First-principles data

r²SCAN run on cubic diamond (C), S_i diffusion, path: the lowest for long-range travel, charge 0 (remark: this method missed its lab check) finished: migration volume (positive if pressure raises the barrier) = 1.3 Å³, slope of the migration barrier with tensile biaxial strain in the (001) plane (minimum over orientations) = -103 meV/%, slope of the migration barrier with tensile biaxial strain in the (001) plane (maximum over orientations) = -50 meV/%, slope of the migration barrier with tensile strain under uniaxial stress along [110] (minimum over orientations) = -248 meV/%, slope of the migration barrier with tensile strain under uniaxial stress along [110] (maximum over orientations) = 199 meV/%
r2SCAN-D4//ωB97X-D3(BJ) run on gaseous IrCl2Br2⁺, singlet, cation of: dibromodichloroiridium finished: electronic energy of the triplet relative to the singlet = 0.38 eV
RPBE//rev-vdW-DF2 run on the reaction CHCC* → CH* + C2* on Mo(110) (remark: not checked against measurements) finished: reaction energy (each species adsorbed separately) = -0.89 eV
LAK on r2SCAN geometries run on amorphous InGaO_x (In/Ga = 1/5), Ga atom (neighbours O at 1.80, 1.82, 1.85 and 1.90 Å; nearest metal Ga at 3.00 Å; 3.07 Å from the defect) at interstitial H (charge 0; as unbonded H; nearest metals Ga at 2.2 Å, Ga at 2.9 Å, Ga at 3.0 Å, Ga at 3.1 Å and Ga at 3.1 Å) (remark: a learned potential made the glass; the isotropic part lacks core polarization; this form is never the stable one in HSE06) finished: isotropic ⁶⁹Ga hyperfine coupling = -18.2 MHz, principal ⁶⁹Ga hyperfine value (smallest in size) = -17.2 MHz, principal ⁶⁹Ga hyperfine value (middle in size) = -18.5 MHz, principal ⁶⁹Ga hyperfine value (largest in size) = -18.8 MHz
harmonic transition-state theory on rev-vdW-DF2 run on cleavage of fluorine from surface-bound SiFI, with SiI and F both staying adsorbed, on C54-TiSi2(111) terminated by silicon (remark: this method missed its lab check on barriers) finished: log10 of the forward rate constant in s⁻¹ (200 °C) = 4.2, log10 of the forward rate constant in s⁻¹ (300 °C) = 5.6, log10 of the forward rate constant in s⁻¹ (400 °C) = 6.7, log10 of the backward rate constant in s⁻¹ (300 °C, per site at unit coverages) = 7.7
HSE06-D3(BJ)//r2SCAN+rVV10 run on bare amorphous HfO2, etch step (*Br)2(*O)2HfBr2 → the surface without it + HfBr4(g) (HfBr4 leaving; once the site has reacted with 4 HBr), 1.19 nm² cell (remark: not checked against measurements; a lower path may exist; it's only for a move to another site; one patch of a glass that a learned potential made; the saddle may be that of another motion) finished: activation barrier (from an intermediate) = 0.69 eV, reverse barrier (from an intermediate) = 0.83 eV
B2GP-PLYP-D3(BJ)//ωB97X-D3(BJ) run on Br⁻ formation from gaseous TaCl3Br2 by electron-induced ion-pair dissociation, leaving TaCl3Br⁺ (remark: not checked against measurements) finished: thermochemical threshold energy at 0 K = 6.80 eV
transition-state theory on r2SCAN+rVV10 run on borosilicate glass with an atomic ratio B:Si = 4:15 (modeled as Si30B8O72), reaction Si-O + H2O → Si-OH + H-O of one molecule with one Si-O bond, for one representative 1.63 Å Si–O bond, attacked Si coordinated by 4 O, leaving O by 2 Si, Si–O–Si angle 124° (remark: not checked against measurements; the glass is a bond-switching model; a higher saddle may lie on the way; no tunnelling or back reaction) finished: log10 of the prefactor in s⁻¹ (including the zero-point term, 900 °C) = 11.6
rev-vdW-DF2 run on Nb(CH3NCH2)(N(CH3)2)4 adsorbed on Si-terminated NbSi2(10-12) finished: shortest bond from adsorbate Nb to surface Si = 3.22 Å, shortest bond from adsorbate C to surface Si = 1.93 Å, shortest bond from adsorbate N to surface Nb = 2.37 Å, shortest bond from adsorbate N to surface Si = 1.89 Å, Nb-C bond length within the adsorbate = 2.58 Å, longest Nb-N bond length within the adsorbate = 2.49 Å
r2SCAN ΔSCF on HSE06 geometries run on epitaxial Al0.25Ga0.75As constrained to the in-plane lattice of its GaAs(001) substrate, mean line of the regular As atoms inside the GaAs in a stack (remark: one small model of the interface; the alloy is an ordered stand-in) finished: difference of the As 3d binding energy from that of gaseous AsH3 (the solid's counted from the valence band maximum of GaAs, and the gas's from the vacuum level) = -8.27 eV
HSE run on O vacancy in amorphous In–Ga–O with a cation ratio In:Ga of 1:2, O environment 2In + 2Ga, 4-site mean (remark: a learned potential made the glass; not checked against measurements; the RPA puts such levels lower in energy; some of its traps are shallow in r2SCAN, and may ionise in a larger cell) finished: transition level below conduction band (+2/0) = 0.06 eV, transition level below conduction band (+2/0, after any downhill hop at each charge) = -0.01 eV
CCSD(T)//ωB97X-D3(BJ) run on gas-phase ion-pair formation e⁻ + SnMe2I → SnMeI⁺ + CH3⁻ + e⁻ (remark: not checked against measurements) finished: thermochemical threshold energy at 0 K = 9.61 eV
r2SCAN+rVV10 run on Si(100)-(2×1), with one H on each dimer atom, reaction MoO2Br2 → MoOBr2(H)* + O* (in which its Mo-O bond parts, with what it took from the surface in brackets), 1.18 nm² cell (remark: not checked against measurements) finished: reaction energy (from the separated reactants to the adsorbed products) = -1.42 eV
r2SCAN+rVV10 run on gold cluster containing 4 atoms, supported on titanium(0001), adsorbed without reacting with the surface (remark: this method missed its lab check; the slab's magnetism may be an artefact) finished: energy of the heaped or upright form less the flat-lying form = 1.52 eV
r²SCAN run on In2O3 in the amorphous phase, In atom (neighbours O at 2.11, 2.13, 2.14, 2.14 and 2.25 Å; nearest metal In at 3.18 Å; 2.17 Å from the defect) at an O vacancy (charge +1; the missing O was bonded to 4 In; nearest metals In at 1.9 Å, In at 2.2 Å, In at 2.2 Å, In at 2.7 Å and In at 4.0 Å) (remark: a learned potential made the glass; it may ionize in a larger cell; this form is never the stable one in HSE06) finished: net s spin on the atom (in its PAW sphere) = 0.006 electrons, net p spin on the atom (in its PAW sphere) = 0.005 electrons, net d spin on the atom (in its PAW sphere) = 0.003 electrons
r2SCAN-D4//ωB97X-D3(BJ) run on dissociation of an isolated CF3NO molecule into CF2NO and F⁻ upon capture of a free electron, parent molecule: trifluoronitrosomethane (remark: not checked against measurements) finished: thermochemical threshold energy at 0 K = 0.68 eV